First-principles data

When interstitial Al in AuAl [P21/m] (in an open site, not as a dumbbell, lowest such form found, cell with β = 92°) is calculated with r2SCAN + dilute-defect thermodynamics with r2SCAN vibrations (remark: not checked against measurements), the base-10 logarithm of the equilibrium number of defects per lattice site at 400 °C in the stoichiometric compound is -13.2, the base-10 logarithm of the equilibrium number of defects per lattice site at 400 °C in off-stoichiometric material with 0.2 at.% excess aluminum is -11.4 and the base-10 logarithm of the equilibrium number of defects per lattice site at 400 °C in off-stoichiometric material with 0.2 at.% excess gold is -15.6. When the point defect Siᵢ in Rh₂Si [Pnma] (mixed Si-Rh split interstitial at Rh site, most stable configuration found) is calculated with r2SCAN + dilute-defect thermodynamics with r2SCAN vibrations (remark: not checked against measurements), the base-10 logarithm of the equilibrium number of defects per lattice site at 400 °C in the stoichiometric compound is -26.5, the base-10 logarithm of the equilibrium number of defects per lattice site at 400 °C in off-stoichiometric material with 0.2 at.% excess rhodium is -31.9 and the base-10 logarithm of the equilibrium number of defects per lattice site at 400 °C in off-stoichiometric material with 0.2 at.% excess silicon is -16.2. When Si on Ru's site in RuSi [Pm-3m] is calculated with PBEsol + dilute-defect thermodynamics with r2SCAN vibrations (remark: not checked against measurements), the base-10 logarithm of the equilibrium number of defects per lattice site at 400 °C in the stoichiometric compound is -19.8, the base-10 logarithm of the equilibrium number of defects per lattice site at 400 °C in off-stoichiometric material with 0.2 at.% excess ruthenium is -26.3 and the base-10 logarithm of the equilibrium number of defects per lattice site at 400 °C in off-stoichiometric material with 0.2 at.% excess silicon is -13.3. When the point defect Vac_Ir in Ir [Fm-3m] is calculated with PBEsol + dilute-defect thermodynamics with r2SCAN vibrations (remark: the same calculation in r2SCAN missed its lab check on diffusion in compounds, but not in pure metals), the lg cd at thermal equilibrium, 400 °C, cd per lattice site is -13.0. When the point defect Vac_Si in Ni₃Si [Pm-3m] is calculated with PBEsol + dilute-defect thermodynamics with r2SCAN vibrations (remark: the same calculation in r2SCAN missed its lab check on diffusion in compounds; uses lower magnetic states in which it wasn't relaxed), the base-10 logarithm of the equilibrium number of defects per lattice site at 400 °C in the stoichiometric compound is -17.0, the base-10 logarithm of the equilibrium number of defects per lattice site at 400 °C in off-stoichiometric material with 0.2 at.% excess nickel is -12.7 and the base-10 logarithm of the equilibrium number of defects per lattice site at 400 °C in off-stoichiometric material with 0.2 at.% excess silicon is -21.3. We ran PBEsol + dilute-defect thermodynamics with r2SCAN vibrations on the point defect Zr_Si in ZrSi [Cmcm] (remark: not checked against measurements) and found that its base-10 logarithm of the equilibrium number of defects per lattice site at 400 °C in the stoichiometric compound is -36.5, its base-10 logarithm of the equilibrium number of defects per lattice site at 400 °C in off-stoichiometric material with 0.2 at.% excess silicon is -54.0 and its base-10 logarithm of the equilibrium number of defects per lattice site at 400 °C in off-stoichiometric material with 0.2 at.% excess zirconium is -5.9. We ran PBEsol + dilute-defect thermodynamics with r2SCAN vibrations on Si on Rh's site in RhSi [Pnma] (remark: not checked against measurements) and found that its base-10 logarithm of the equilibrium number of defects per lattice site at 400 °C in the stoichiometric compound is -20.6, its base-10 logarithm of the equilibrium number of defects per lattice site at 400 °C in off-stoichiometric material with 0.2 at.% excess rhodium is -38.7 and its base-10 logarithm of the equilibrium number of defects per lattice site at 400 °C in off-stoichiometric material with 0.2 at.% excess silicon is -2.7. We ran r2SCAN + dilute-defect thermodynamics with r2SCAN vibrations on the point defect Si_Nb in NbSi₂ [P6₂22] (remark: not checked against measurements) and found that its base-10 logarithm of the equilibrium number of defects per lattice site at 400 °C in the stoichiometric compound is -23.3, its base-10 logarithm of the equilibrium number of defects per lattice site at 400 °C in off-stoichiometric material with 0.2 at.% excess niobium is -45.3 and its base-10 logarithm of the equilibrium number of defects per lattice site at 400 °C in off-stoichiometric material with 0.2 at.% excess silicon is -2.7.